DFT results

r2SCAN+rVV10 run on Si(100)-(2×1):F with one F on each dimer atom, etch step (*Si)2(*SiF)GeF → the surface without it + GeF2(g) (GeF2 leaving, with its neighbour's F; Ge in place of the reacting Si atom), periodic surface cell, 1.18 nm² in area (remark: this method missed its lab check on desorption; for the first to leave a perfect terrace) finished: energy of reaction with the products at infinite separation = 4.91 eV, E_des(product) = 0.84 eV
r2SCAN+rVV10//rev-vdW-DF2 run on the reaction CHCC* → CH* + C2* on Co/Si-terminated CoSi2(110) (remark: not checked against measurements) finished: ΔE of reaction with adsorbates at infinite separation = 0.31 eV
RPBE//rev-vdW-DF2 run on reaction TiCpCl* → TiCl* + (Cp)* on Al-terminated γ-TiAl(110) (remark: this method puts whole depositions too far uphill; may include the slab's own magnetism) finished: ΔE of reaction with adsorbates at infinite separation = 1.27 eV
RPBE//rev-vdW-DF2 run on the reaction CH3* → CH2* + H* on Si-terminated hexagonal MoSi2(10-11) (remark: not checked against measurements) finished: ΔE of reaction with adsorbates at infinite separation = 0.07 eV
optB88-vdW//rev-vdW-DF2 run on fragmentation of surface-bound CHNH2 into surface-bound NH2 and CH on the Si-terminated (021) plane of C49-type TiSi2 (a shortest, b longest) (remark: not checked against measurements) finished: ΔE of reaction with adsorbates at infinite separation = -1.62 eV
RPBE//rev-vdW-DF2 run on *CH3NCH → *CH2NCH + *H on theta-CuAl2(001) (Al-terminated) (remark: not checked against measurements) finished: ΔE of reaction with adsorbates at infinite separation = 0.39 eV
optB88-vdW//rev-vdW-DF2 run on Al(Me-amd)(C2H5)(a) → Al(C2H5)(a) + Me-amd(a) over NiAl(110) with Al/Ni termination, Me-amd: N,N'-dimethylacetamidinate (remark: this method puts whole depositions too far uphill) finished: ΔE of reaction with adsorbates at infinite separation = 0.46 eV
r2SCAN+rVV10//rev-vdW-DF2 run on reaction SiH2I2* → SiH2I* + I* on Si-terminated PtSi(011) (axes b < a < c) precovered with 3.8 CH2CHCH2 per nm², slab area 1.58 × 10⁻¹⁴ cm² per cell (remark: not checked against measurements) finished: ΔE of reaction with adsorbates at infinite separation = -0.81 eV
r2SCAN+rVV10//rev-vdW-DF2 run on cleavage of hydrogen from surface-bound N(CH3)2, with CH3NCH2 and H both staying adsorbed, on Al3Ti(110) terminated by aluminum (remark: not checked against measurements) finished: ΔE of reaction with adsorbates at infinite separation = 0.94 eV
HSE06-D3(BJ)//r2SCAN+rVV10 run on β-Si3N4(0001) slab carrying 6.0 OH and 6.0 NH surface groups per nm², reaction O-H* + MoO2Br2 → O-MoOBr2(OH)*, 1.50 nm² of surface per supercell (remark: not checked against measurements; the slab has a lower form) finished: reaction energy from the separated reactants to the adsorbed products = -0.65 eV
r2SCAN+rVV10 run on α-AlF3(01-12) carrying one AlF3 adspecies, ligand transfer F* + SiCl4 → Cl* + SiFCl3, which hands Cl to the added Al atom (originally bonded to 5 F; already with 2 Cl in place of as many F), periodic surface cell, 1.92 nm² in area (remark: not checked against measurements; other bonds change too; the product has a lower form) finished: net reaction energy including product desorption, relative to the separated reactants = 0.60 eV, E_des(product) = 1.33 eV
r2SCAN+rVV10//rev-vdW-DF2 run on CH2OH(a) → CHOH(a) + H(a) on the Cu(111) facet (remark: not checked against measurements) finished: ΔE of reaction with adsorbates at infinite separation = 0.43 eV
rev-vdW-DF2//r2SCAN+rVV10 run on bare (110) face of molybdenum, reaction MoCl5 → MoCl4* + Cl* at a full inhibitor layer of 1,2,4-triazole (bound by triazole → C2H3N3*; 2.6 per nm²), 1.54 nm² of surface per supercell (remark: not checked against measurements) finished: reaction energy from the separated reactants to the adsorbed products = -3.41 eV
r2SCAN+rVV10//rev-vdW-DF2 run on cleavage of hydrogen from surface-bound CH3CHC, with CH2CHC and H both staying adsorbed, on RuAl(100) terminated by aluminum (remark: not checked against measurements) finished: ΔE of reaction with adsorbates at infinite separation = 0.15 eV
r2SCAN+rVV10 run on bare TiN(100) slab, reaction MoF6 → MoF6* (between the inhibitors) at a full inhibitor layer of butanal (bound by butanal → C4H7O* + ½ H2; 5.6 per nm²), less one molecule per cell,, 1.78 nm² of surface per supercell (remark: not checked against measurements) finished: reaction energy from the separated reactants to the adsorbed products = -3.92 eV
rev-vdW-DF2//r2SCAN+rVV10 run on clean Si(001)-2×1, reaction C2H4(g) → C2H4* (addition to dangling bonds; one C atom bonds to each site) at neighbouring atoms of two dimers in one row (bare Ge and bare Ge), 2.36 nm² cell (remark: not checked against measurements; a state with two lone dangling bonds may have a lower, spin-polarized form) finished: reaction energy ΔE, separated reactants → product = -0.92 eV